First-principles data

tricarbonyl(2,3-dimethylbutadiene)ruthenium adsorbed on Si(100)-(2×1), with one H on each dimer atom, intact molecule, surface coverage 0.85 nm^-2 by r2SCAN+rVV10 → smallest interatomic distance between non-bonded adsorbate Ru and surface H atoms 3.14 Å
tricarbonyl(2,3-dimethylbutadiene)ruthenium adsorbed on Si0.5Ge0.5(100)-(2×1), with one H on each dimer atom, intact molecule, surface coverage 0.82 nm^-2 by r2SCAN+rVV10 (remark: one random arrangement of the alloy) → smallest interatomic distance between non-bonded adsorbate Ru and surface H atoms 3.15 Å